Calculated properties

* CdZnSeTe (space group Pmm2), +2% biaxial strain in the (001) plane: PET-MAD-S 1.6 (machine-learned potential) mean atomic volume 29.1 Å^3/atom
* In2Al5P7 (space group R3m, #160): r2SCAN (remark: without LO-TO splitting) highest Γ-point phonon frequency 482 cm⁻¹